DFT results

Task: estimate the r²SCAN+rVV10 result for a (1 0 -1)-oriented ordered Hg<sub>0.5</sub>Cd<sub>0.5</sub>Te surface in Cm (top layer HgCdTe<sub>2</sub>, then HgCdTe<sub>2</sub>, from the bulk band edges).
Answer: electron affinity χ 4.95 eV

Task: estimate the RPA+ on HSE06's orbitals result for Va<sub>O</sub> migration in O<sub>2</sub>Ti (rutile, 2+ charge state) (remark: In 72 sites r2SCAN's value is 1.66 eV, so it may not be converged with the cell's size; r2SCAN's value in the smaller cell, where this and the later corrections are taken, differs from the larger cell's by 0.22 eV; not checked against measurements).
Answer: E<sub>m</sub> (third-shortest jump, 2.95 Å) 1.95 eV